DFT results

| formula | symmetry | system | theory | remark | result |
|---|---|---|---|---|---|
| FeCoB2 | Pmn21 | - | PET-OMat-S (machine-learned potential) | - | arithmetic mean of the Voigt and Reuss shear moduli 139.4 GPa; Hill Young's modulus EH 357.9 GPa; Poisson's ratio νH in the Hill approximation 0.284; polycrystalline longitudinal sound velocity 8.007 km/s; aggregate shear-wave velocity VS 4.399 km/s; Debye temperature (elastic) 734.3 K |
| C1 Ge1 Pb2 | P63mc | - | PBE | - | unit-cell edge length a 4.101 Å; c-axis length 14.12 Å; D_calc 8.057 g/cm3; average nearest-neighbor distance 2.455 Å; mean bond length at the Ge site for 4-fold coordination 2.721 Å |
| ordered GaSe0.5S0.5 | - | atomically thin sheet, bilayer, 0° twist, S atop Ga | r2SCAN+D3(BJ) | doubtful | ionization potential (IP) 5.75 eV |
| FeCoPtNi | Pmmm | - | PBE | - | density of electronic states g(E) within roughly 0.4 eV on either side of the Fermi level 0.768 states/eV per atom; spin polarization near the Fermi level -44.90 %; maximum site-projected spin moment 2.933 Bohr magnetons |
| ordered CdTe0.5Se0.5 | P3m1 | - | PBEsol | - | D_calc 5.745 g/cm3; average nearest-neighbor distance 2.683 Å; unit-cell edge length a 4.448 Å; c-axis length 7.279 Å; mean bond length at the Te site for 4-fold coordination 2.785 Å |
| Ga2 La1 Pd2 | P4/nmm | - | PBE | - | D_calc 8.146 g/cm3; average nearest-neighbor distance 2.702 Å; unit-cell edge length a 4.435 Å; c-axis length 10.18 Å; mean bond length at the Ga site for 4-fold coordination 2.559 Å |
| Ba1 Mn2 O6 Sr1 | P-3m1 | superlattice with a 2 + 2 repeat | r2SCAN | not the ground state | E_f -2.59 eV/atom |
| AlB2N3 | P3m1 | - | r2SCAN | - | mean atomic volume 7.4 Å³/atom |
| Cu1 Fe2 Ni4 Pt1 | P2/m | superlattice with a 1 + 1 repeat | PBEsol | - | density of electronic states g(E) within roughly 0.4 eV on either side of the Fermi level 1.074 states/eV per atom; spin polarization near the Fermi level -60.75 %; maximum site-projected spin moment 2.780 Bohr magnetons |
| Bi2 Se3 | - | atomically thin sheet, bilayer, one layer rotated by 180°, Se directly above Se | r2SCAN+rVV10 | - | ionization potential (IP) 5.96 eV |
| GaSe | - | sheet | MACE-MPA-0+D3(BJ) (machine-learned potential) | - | E_f -0.54 eV/atom |
| Al1 Ga1 In2 S1 Se3 | P3m1 | superlattice with a 2 + 2 repeat | PET-OMat-S+D3(BJ) (machine-learned potential) | - | E_f -0.55 eV/atom |